Calculated properties

[r²SCAN] ordered AlP0.25As0.25Sb0.5 (Cm, No. 8), (010) surface plane, 4.1 Å thick layer: γ_surf = 0.55 J/m²
[PET-OMAD-S (machine-learned potential)] MoCoNiCu (I-4m2, No. 119), (100) surface plane, 7.2 Å thick layer: γ_surf = 2.60 J/m²
[GGA-PBE] CaZn2Sb2 (P-3m1), (10-11) surface, 6.9 Å film: γ_surf = 0.27 J/m²
[GGA-PBE] LaAl2Pb2 (P-3m1, No. 164), (10-11) surface plane, 3.6 Å thick layer: γ_surf = 0.57 J/m²